Computed values

free-standing (-111) slab of monoclinic (P21/c) ZrO₂ with 5 cation layers, with 4 × (O replaced by NH) on each face per 44 Å² cell / one-shot HSE06 on r2SCAN+rVV10 orbitals and geometries (remark: not checked against measurements; sensitive to the arrangement of H) / change in ionization potential relative to the bare film (from the bulk VBM, averaged over both surfaces) -2.12 eV